Computed values

r2SCAN+rVV10 + harmonic transition-state theory on rescaled rev-vdW-DF2 geometries and vibrations run on F diffusion into the Rh(100) surface, initial state: most stable surface site, final state: most stable subsurface site down to 2.15 Å, moving atom: the most weakly adsorbed of 6 F per cell (10.4 nm⁻²), others remain adsorbed (remark: not checked against measurements; rough, as the saddle is mainly a motion of other atoms; the saddle leads to a state with another adatom moved) finished: log10 of the rate constant in s⁻¹ (200 °C) = -14.7, log10 of the rate constant in s⁻¹ (300 °C) = -10.0, log10 of the rate constant in s⁻¹ (400 °C) = -6.7
transition-state theory on r2SCAN+rVV10 run on Al2SiO5 in non-crystalline form, reaction Al-O + HBr → Al-Br + H-O of one molecule with one Al-O bond, at one 1.92 Å bond selected for low transition-state and product energies, attacked Al coordinated by 5 O, leaving O by 3 Al, Al–O–Al angles of 124° and 127° to the breaking bond (remark: not checked against measurements; a learned potential made the glass; the search is unsure in glasses with a metal; no tunnelling or back reaction) finished: log10 of the rate constant in s⁻¹ (once the molecule is beside the bond, 400 °C) = 9.9, log10 of the rate per bond in s⁻¹ (in equilibrium with the gas at 1 bar, 400 °C) = 6.8, log10 of the rate constant in s⁻¹ (once the molecule is beside the bond, 900 °C) = 11.1, log10 of the rate per bond in s⁻¹ (in equilibrium with the gas at 1 bar, 900 °C) = 6.3
BEEF-vdW + harmonic transition-state theory on rescaled rev-vdW-DF2 geometries and vibrations run on diffusion of subsurface N toward the Mo(111) surface, 9.7 at./nm² of adsorbed N (5 per simulation cell), weakest-bound atom migrating from the deeper (2.15–4.3 Å) to the shallower (≤ 2.15 Å) subsurface region, most stable site in each, others as surface spectators (remark: not checked against measurements; the layer reconstructs the surface, and other reconstructions may be lower; a whole plane shifted sideways, so it may depend on the slab's size; the saddle leads to a state with another adatom moved) finished: log10 of the rate constant in s⁻¹ (200 °C) = 3.7, log10 of the rate constant in s⁻¹ (300 °C) = 5.4, log10 of the rate constant in s⁻¹ (400 °C) = 6.5